Calculated properties

Mg2V2O7 (magnesium pyrovanadate) (space group C2/m) by r2SCAN → calculated smallest direct band-gap energy Eg,dir 3.03 eV
Ag11Sb5Si6Te22 (space group C2) by HSE06 → calculated smallest direct band-gap energy Eg,dir 0.70 eV